Simulation summary

| compound | system | functional | average O–Al bond length over 2 bonds to the defect O [Å] |
|---|---|---|---|
| AlN | V_N-O_N, Cs-symmetric defect, net charge -2 | HSE06 at r2SCAN's lattice | 1.808 |